initially clean Al(110) after adsorption of 1.1 H atoms per nm², 0.90 nm² supercell
functional: r2SCAN+rVV10
avg. Bader partial charge, added H on 1 Al: -0.72 e
mean H-Al bond length for added hydrogen bonded to 1 Al: 1.597 Å

non-crystalline SiO2 carrying 4.1 OH per nm² of surface, Cl atom (in BCl2; bonded to B; one of 2 alike) of the adsorbed product of the step O-H* + BCl3 → O-BCl2* + HCl, surface concentration Γ = 0.69 nm⁻²
functional: PBEsol ΔSCF on r2SCAN+rVV10 geometries
remark: not checked against measurements; one small patch, and a learned potential made the glass; the surface is metastable, as it has a lower form; the product may have lower forms
Cl 2p3/2 binding energy minus that of Cl bonded to B in gaseous BCl3: -0.78 eV

isolated Cu⁰–Bi⁰ atom pair, lowest electronic state identified
functional: scalar-relativistic r2SCAN
gap from the lowest to the next electron configuration found with the atoms 1.4 Å apart: 0.52 eV
gap from the lowest to the next electron configuration found with the atoms 1.5 Å apart: 0.97 eV

Al(AsH3) + Cl⁺ + 2e⁻ channel in the electron ionization of gas-phase AlCl(AsH3)
functional: CCSD(T)//ωB97X-D3(BJ)
remark: not checked against measurements
0 K thermochemical threshold energy: 17.93 eV

rutile (001) TiO2/SnO2 SL, 1 and 1 cation planes in turn, stress-free, space group Cmm2, the ideal rutile cell's axes a ≤ b
functional: r2SCAN+rVV10
remark: this method missed its lab check; the cell is polar, so this may be a frozen ferroelectric's response; undoped rutile TiO2 comes out much too soft
soft-mode frequency along the a axis: 247 1/cm
frequency of the soft mode polarized along b: 247 1/cm
soft-mode frequency along the c axis: 124 1/cm
soft-mode fraction of the ionic dielectric constant along a: 0.31
b-axis soft-mode contribution normalized to the b-axis ionic dielectric constant: 0.31
soft-mode fraction of the ionic dielectric tensor component ε_ion,cc: 0.63

F-terminated wurtzite ZnO(10-10) with 11.9 F/nm², ligand transfer F* + HCl → Cl* + HF, which hands Cl to a top Zn atom (originally bonded to 4 F and 1 O), 1.34 nm² supercell
functional: RPBE//r2SCAN+rVV10
remark: not checked against measurements; the surface is metastable, as it has a lower form
reactant adsorption energy before reaction (negative means binding): 0.26 eV
net reaction energy including product desorption, relative to the separated reactants: -0.42 eV
energy change from the separated reactants to the products as adsorbed, desorption not included: 0.16 eV

otherwise H-terminated Si(110), band of the antisymmetric Si-H stretch of SiH2 bonded to Cl and Ge (one mode per cell) at the reacting site after the step SiH2Cl2(g) → SiH2Cl* + Cl* (at two bonded surface atoms (bare Ge and bare Ge)), 1.3 nm² surface cell
functional: DFT-PBEsol
remark: not checked against measurements; the product may have lower forms; rough, from few k-points
IR band intensity per simulation cell (sum over both field directions parallel to the surface): 180 km/mol

reaction MeCpH* → (MeCp)* + H* on Ir(211), MeCpH: 1-methylcyclopentadiene
functional: harmonic transition-state theory on r2SCAN+rVV10//rev-vdW-DF2
remark: the same calculation in rev-vdW-DF2 missed its lab check on barriers
lg(k_fwd/s⁻¹) at 200 °C: 6.8
lg(k_fwd/s⁻¹) at 300 °C: 7.9
lg(k_fwd/s⁻¹) at 400 °C: 8.7
log10 of the reverse rate constant in s⁻¹ at 300 °C, per site at unit coverages: 3.3
log10 of the reactive sticking coefficient at 300 °C: 0.0